First-principles data

| compound | case | functional | remark | result |
|---|---|---|---|---|
| *CH₂C(CH)NCCHN → *CH₂C(C)NCCHN + *H on the Co/Si-terminated CoSi₂(110) facet | - | r2SCAN+rVV10//rev-vdW-DF2 | the same calculation in rev-vdW-DF2 missed its lab check | activation barrier from the adsorbed reactant 1.58 eV |
| reaction Rh(EtCp)(chd)* → Rh(cyclo[CH2CHCHCHCHCH])(EtCp)* + H* on Rh(211) precovered with 7.3 CO per nm² | 1.78 nm² cell, chd: 1,3-cyclohexadiene | rev-vdW-DF2 | this method missed its lab check on clean surfaces' barriers; the barrier may be far too high, as the path may not begin at the reactant's lowest pose; the barrier may be too low, as DFT didn't follow the whole path; it binds differently on the clean surface | energy of the transition state less that on the clean surface, both relative to the gas 2.12 eV |
| gaseous SiCl2(OSiMe3) | name: dichloro(trimethylsiloxo)silicon | G0W0@ωB97X-D3(BJ)//ωB97X-D3(BJ) | not checked against measurements | binding energy of occupied level 7 (counted from the highest, with levels of like energy grouped) 12.9 eV; binding energy of occupied level 8 (counted from the highest, with levels of like energy grouped) 12.9 eV; binding energy of occupied level 9 (counted from the highest, with levels of like energy grouped) 13.4 eV; binding energy of occupied level 10 (counted from the highest, with levels of like energy grouped) 13.6 eV; binding energy of occupied level 11 (counted from the highest, with levels of like energy grouped) 13.9 eV; binding energy of occupied level 12 (counted from the highest, with levels of like energy grouped) 14.3 eV |
| B1 magnesium oxide | Hf incorporated on the Mg sublattice, charge 0, spin 1, about C2h symmetry, nucleus: O with 5 Mg at 2.04 to 2.13 Å and 1 Hf at 2.19 Å, 2.19 Å from the atom with the most spin, mean of 2 alike | HSE06 | - | isotropic ¹⁷O hyperfine coupling a -8.54 MHz; axial ¹⁷O hyperfine coupling b (A∥ = a + 2b) -3.38 MHz; quadrupole coupling eQVzz/h of ¹⁷O -0.94 MHz; field-gradient asymmetry η 0.88; net spin on the atom (in its Voronoi cell) 0.076 electrons; net s spin on the atom (in its PAW sphere) 0.002 electrons |